First-principles data

Ge2As2Te5 (space group P-3m1), (0001) biaxial strain, ε = +2%; rev-vdW-DF2; energy relative to the unstrained structure: 5.595 meV atom⁻¹; average in-plane stress (tensile positive): 1.589 GPa
rhombohedral MoS2, +1.2% strain applied along the [11-20] axis; PBE+D3(BJ); a-axis length: 3.155 Å; c lattice constant: 17.92 Å; mass density: 5.127 g/cm3; average distance from each atom to its closest neighbor: 2.395 Å; smallest first-neighbour distance of sulfur: 2.395 Å; longest S bond length in the first coordination shell: 2.406 Å; vs expt.: unstrained MoS2 (3R, R3m): density = 5.0098 g/cm³ (single crystal); unstrained MoS2 (rhombohedral, R3m): a = 3.16, c = 18.45 Å